Computed values

We ran HSE06 on r2SCAN geometries on a Ga atom (bonded to 4 O; 2.89 Å from the defect) at interstitial H (charge -1; as a hydroxyl; nearest metals Zn at 2.5 Å, Zn at 2.6 Å, Ga at 2.9 Å, In at 3.4 Å and Ga at 3.5 Å) in In-Ga-Zn oxide (amorphous, 1:1:2 metal atomic ratio) (remark: such values missed their lab check; a learned potential made the glass; metals trap two of the electrons, and in HSE06 such forms are almost never as stable as charge +1; the sign means little, as η is near 1) and found that its ⁷¹Ga C_Q is 17.2 MHz.

We ran DD-PBE0 on HSE06 geometries on Al on Ti's site in tetragonal SrTiO3 in I4/mcm (charge +1, spin 1, about C1 symmetry, nucleus: O with 1 Al at 1.89 Å, 1 Ti at 1.95 Å and 3 Sr at 2.77 to 2.82 Å, 2.61 Å from the atom with the most spin) (remark: some of the distortion may be the host's own) and found that its ¹⁷O isotropic hyperfine coupling constant is -9.21 MHz, its anisotropic ¹⁷O hyperfine coupling constant b (A∥ = a + 2b) is 6.43 MHz, its ¹⁷O C_Q is -1.10 MHz and its Voronoi spin population of the atom is 0.150 electrons.

When the gas-phase reaction Ti(OiPr)4 + HF → TiF(OiPr)3 + iPrOH is calculated with transition-state theory on ωB97M(2)//PBE0-D3(BJ) (remark: not checked against measurements; the reactants first form a complex; the barrier from the reactants' complex may be much higher), the common logarithm of the pseudo-unimolecular rate constant in s⁻¹ at 200 °C with the co-reactant at 100 Pa is 4.7, the common logarithm of the pseudo-unimolecular rate constant in s⁻¹ at 300 °C with the co-reactant at 100 Pa is 4.3 and the common logarithm of the pseudo-unimolecular rate constant in s⁻¹ at 400 °C with the co-reactant at 100 Pa is 4.0.

We ran r2SCAN on an O atom (bonded to 3 In at 2.04 to 2.17 Å) in In-Ga-Zn oxide (amorphous, 2:1:1 metal atomic ratio) (non-defective cell, melt-quench realization 7) (remark: such values missed their lab check; a learned potential made the glass; the sign means little, as η is near 1) and found that its nuclear quadrupole coupling constant C_Q of ¹⁷O is -4.88 MHz and its EFG asymmetry parameter η is 0.95.

We ran HSE06 on an O atom (bonded to 2 Si at 1.60 to 1.61 Å with an angle of 137°; 6.2 Å into the amorphous SiO2 from the interface) in a stack of amorphous HfO2 on amorphous SiO2 (model 2) (remark: one small model of the interface) and found that its ground-state intrinsic atomic orbital (IAO) charge on the oxygen atom is -0.93 e.

We ran LDA on r2SCAN+rVV10 geometries on the 10-cation-layer free-standing (110) slab of NaCl-type ZnO (Fm-3m) (zero adsorbate coverage) (remark: not checked against measurements) and found that its E_surf (mean of both faces) is 1.8 J/m^2, its E − E_bulk(wurtzite, P63mc) is 509.3 meV per cation, its energy of the crystal that it was cut from relative to the bulk wurtzite (P63mc) phase is 216.6 meV per cation and its absolute vacuum-level difference between the two surfaces is 0.00 eV.

When the loss of H⁺ from the monoanion C₁₀H₁₅N₂O₈⁻ to form the dianion C₁₀H₁₄N₂O₈²⁻ in water (ligand, in any protonation state: ethylenediaminetetraacetate) is calculated with PBE0-D3(BJ)/SMD//B3LYP-D4 with no outer waters and a literature proton hydration energy (remark: the same calculation in ωB97M-V/SMD missed its lab check; the method's mean absolute error on like measurements is 3.8 log units), the negative base-10 logarithm of the acid dissociation constant at 25 °C is 4.9.

We ran rev-vdW-DF2 on an ordered monolayer of the thiol C8H18S (R-SH → RS* + ½ H2, R = octyl) on bare Pt(111) (5 molecules per nm², 1 per cell) and found that its number of gauche dihedrals in the tail chains is 0 per cell, its mean molecule–substrate bond count is 2 per molecule and its average S–Pt bond length (molecule–surface) is 2.33 angstrom.

When the reaction CHCHC* → CHC* + CH* on Si-terminated tetragonal WSi2(112) is calculated with harmonic transition-state theory on optB88-vdW//rev-vdW-DF2 (remark: the same calculation in rev-vdW-DF2 missed its lab check on barriers; a much lower path may exist), the log10 of the forward rate constant in s⁻¹ at 200 °C is -10.9, the log10 of the forward rate constant in s⁻¹ at 300 °C is -6.7 and the log10 of the forward rate constant in s⁻¹ at 400 °C is -3.8.

We ran r2SCAN + spin-orbit coupling on YNiAl2 in Cmcm (r2SCAN structure, axes a < c < b) and found that its ballistic conductance per unit area across the (111) plane is 0.483 ×10¹⁵ S/m².

We ran LDA on B-substituted wurtzite Al₀.₇₅Sc₀.₂₅N (8.33% cation-site substitution) ((0001) film, ε_xx = ε_yy = +1%, single SQS cell (Al₃₂Sc₁₂B₄N₄₈)) (remark: not checked against measurements) and found that its static dielectric tensor component ε_11 = ε_22 at constant strain (3 ∥ c) is 10.27 and its static relative permittivity ε_r along c at constant strain is 13.50.

When the C11b MoSi2(110) / about 5 Å of melt-quenched TaN / C11b MoSi2(110) junction (lowest-energy of 3 small samples, layers listed bottom to top, close-packed rows parallel) is calculated with RPBE (remark: the same calculation in r2SCAN missed its lab check; a learned potential made the glass), the W_sep,rigid at the weakest cut is 3.16 J/m^2, the relaxed W_sep at the weakest rigid cut is 1.73 J/m^2, the rigid work of separation (between the lower MoSi2 and the TaN) is 3.79 J/m² and the rigid work of separation (between the TaN and the upper MoSi2) is 3.16 J/m².